Calculated properties

[r2SCAN+rVV10] WMoO₆ (P2₁/m): ρ = 5.79 g/cm³, E_hull (compound itself excluded from the hull) = 84 meV per atom, E_coh per atom = 6.06 eV per atom, DOS at the Fermi level = 0.11 per eV per atom
[r2SCAN+rVV10] Na₂ZrSnTe₄ (011) (P2/c): surface energy σ = 0.43 J/m^2
[HSE] Ba₃Hf₂TaNbO₁₂ (Cmmm): ρ = 7.52 g/cm³, E_hull (compound itself excluded from the hull) = 10 meV per atom
[r²SCAN] CuAl₂SnSiAs₅ (Cm): atomic volume = 22.9 Å³ per atom
[the study of doping limits (r2SCAN+rVV10, against HSE06's band edges)] Ba₂SiTe₄ (P2₁/m): n-type Fermi-level pinning position below the conduction band edge = 0.61 eV
[r²SCAN] NaLi₄CuSb₂ (Cc): ρ = 3.91 g/cm³, E_hull (compound itself excluded from the hull) = 37 meV per atom, E_coh per atom = 2.61 eV per atom
[learned potential, on a structure that it relaxed and DFT didn't] Pr₂Ni₁₅ (0001) (R3̄m): machine-learning force field (MLFF) adsorption energy ΔE_ads of C at a geometry relaxed only with the MLFF = 2.10 eV, machine-learning force field (MLFF) adsorption energy ΔE_ads of O at a geometry relaxed only with the MLFF = 0.24 eV, ΔE_C* − ΔE_O* (ML potential, geometry relaxed by the same potential and not by DFT) = 1.86 eV
[DD-r2SCANH with spin-orbit coupling] Os4ZnAl6Si (P1): Eg^dir − Eg (DD-r2SCANH) = 0.16 eV
[HSE] HoAsO₄ (I4₁/a) (remark: 4f levels left out): calculated Eg = 6.10 eV
[r²SCAN] Mn₂FeRh₃PdIn (Pmn2₁): atomic volume = 14.7 Å³ per atom
[r²SCAN] Cs₂CuPdCl₅ (101) (P4/mmm): surface energy σ = 0.13 J/m^2
[r2SCAN+rVV10] NaNbMo₂S₆ (P3̄): ρ = 4.52 g/cm³, E_hull (compound itself excluded from the hull) = 3 meV per atom, E_coh per atom = 5.01 eV per atom